We ran hybrid DFT (HSE06) on Hf incorporated on the Y sublattice (Hf_Y) (site 2 of 2) in Y₃GeTe₂ (#12) (1 in 18) and found that its electronic density of states near the Fermi level (within about 0.4 eV) is 0.301 states/eV per atom.
When Ga₄Te₂SeS (#6) is calculated with HSE06+D3, the V/N is 27 Å³ per atom.